First-principles data

Formula	Symmetry	Theory	Result
Co2Cs3F9	C2/c, no. 15	r2SCAN+U	F rms displacement from equilibrium along a, ⟨u_a²⟩^(1/2), at 298 K 0.152 Å; F rms displacement from equilibrium along b, ⟨u_b²⟩^(1/2), at 298 K 0.146 Å; rms displacement of F along c at 298 K 0.150 Å
V5KSe8	Cm, no. 8	DFT-r2SCAN	potassium phonon band centre 89 cm-1; vanadium phonon band centre 199 cm-1; selenium phonon band centre 150 cm-1